1. MgCdTe₂ (space group P-4m2, #115): strained cells' stresses (r²SCAN) longitudinal modulus, as AMSET was given it 57 GPa
2. Cu₂ZnSiSe₂S₂ (space group C2, #5): strained cells' stresses (r²SCAN) longitudinal modulus, as AMSET was given it 126 GPa
3. Lu₂TeS₂ (space group Immm, #71): strained cells' stresses (r²SCAN+rVV10) longitudinal modulus, as AMSET was given it 95 GPa
4. Mg₈ZnN₆ (space group P6₃/mcm, #193): strained cells' stresses (r²SCAN) longitudinal modulus, as AMSET was given it 226 GPa
5. KP (space group P2₁2₁2₁, #19): strained cells' stresses (r²SCAN) longitudinal modulus, as AMSET was given it 36 GPa
6. MgCd₂S₃ (space group Imm2, #44): strained cells' stresses (r²SCAN+rVV10) longitudinal modulus, as AMSET was given it 85 GPa
7. Rb₂Sn₂S₃ (space group I2₁3, #199): strained cells' stresses (r²SCAN+rVV10) longitudinal modulus, as AMSET was given it 18 GPa
8. Pb2Sb2Te4S (space group P-3m1): strained cells' stresses (r²SCAN+rVV10) longitudinal modulus, as AMSET was given it 66 GPa
9. BiCdO₃ (space group R3, #146): strained cells' stresses (r²SCAN) longitudinal modulus, as AMSET was given it 167 GPa
10. WSeS (space group P-3m1, #164): strained cells' stresses (r²SCAN+rVV10) longitudinal modulus, as AMSET was given it 110 GPa
11. CaMgS₂ (space group R-3m, #166): strained cells' stresses (r²SCAN+rVV10) longitudinal modulus, as AMSET was given it 134 GPa
12. BaZnO₂ (space group P3₁21, #152): strained cells' stresses (r²SCAN) longitudinal modulus, as AMSET was given it 142 GPa
13. Ag₂SnCl₆ (space group Pnnm, #58), temperature: 900, bands: hse06, carriers: holes, doping: 19: strained cells' stresses (r²SCAN) longitudinal modulus, as AMSET was given it 31 GPa
14. AgGaO₂ (space group Pna2₁, #33), temperature: 300, bands: hse06, carriers: holes, doping: 19: strained cells' stresses (r²SCAN) longitudinal modulus, as AMSET was given it 134 GPa
15. GeSeS (space group P2₁/c, #14): strained cells' stresses (r²SCAN+rVV10) longitudinal modulus, as AMSET was given it 31 GPa
16. Cd₅TeS₄ (space group I-4, #82), temperature: 600, bands: hse06, carriers: electrons, doping: 19: strained cells' stresses (r²SCAN+rVV10) longitudinal modulus, as AMSET was given it 79 GPa
17. SrPdTeO₆ (space group P-31c, #163), temperature: 600, bands: hse06, carriers: electrons, doping: 19: strained cells' stresses (r²SCAN+rVV10) longitudinal modulus, as AMSET was given it 175 GPa
18. NaGaO₂ (space group Pna2₁, #33): strained cells' stresses (r²SCAN+rVV10) longitudinal modulus, as AMSET was given it 127 GPa
19. Tl2CdSnTe4 (space group I-42m), temperature: 900, carriers: electrons, doping: 19: strained cells' stresses (r²SCAN+rVV10) longitudinal modulus, as AMSET was given it 46 GPa
20. Pb₂P₂S₆ (space group P2₁/c, #14): strained cells' stresses (r²SCAN+rVV10) longitudinal modulus, as AMSET was given it 61 GPa
21. α-GeSe (space group Pnma, #62): strained cells' stresses (r²SCAN+D4) longitudinal modulus, as AMSET was given it 52 GPa
22. YScSe₃ (space group Pnma, #62), temperature: 600, bands: hse06, carriers: electrons, doping: 19: strained cells' stresses (r²SCAN+rVV10) longitudinal modulus, as AMSET was given it 115 GPa
23. Sr3Ga2O6 (space group I4/mmm): strained cells' stresses (r²SCAN) longitudinal modulus, as AMSET was given it 208 GPa
24. CuCd₂GaTe₄ (space group I-42m, #121): strained cells' stresses (r²SCAN) longitudinal modulus, as AMSET was given it 72 GPa